Br2ClCs6F3 (C2/m, #12) was studied in r2SCAN+rVV10, where its energy of formation equals -2.5 eV/atom.
Within r2SCAN meta-GGA, Ca2Au3Zn6 (P-62m) is found to have an energy of formation of -0.4 eV/atom.
Within r2SCAN+U, Ba2CuIrO6 (I4/mmm, #139) is found to have an energy of formation of -1.9 eV/atom.
CaCuLaRh (Amm2, #38) was studied in r2SCAN meta-GGA, where its energy of formation equals -0.4 eV/atom.
Within r2SCAN+rVV10, SiOF2 (Pbcm) is found to have an energy of formation of -3.3 eV/atom.
Li7N2Br (Cmmm) was studied in r2SCAN meta-GGA, where its energy of formation equals -0.7 eV/atom.
Cs2Ga9Rb (I-4m2, #119) was studied in r2SCAN meta-GGA, where its energy of formation equals -0.2 eV/atom.
Within r2SCAN meta-GGA, CCa2Co2Ge2 (C2/m, #12) is found to have an energy of formation of -0.4 eV/atom.